DFT results

AsSb2Te2 glass / r²SCAN+rVV10 (remark: a learned potential made the glass; its conductivities tend to be high) / Cahill-Pohl minimum thermal conductivity at 300 K: 0.26 W/(m K) / Cahill-Pohl minimum thermal conductivity at high temperature: 0.27 W/(m K) / longitudinal speed of sound: 2.36 km/s / transverse speed of sound: 1.28 km/s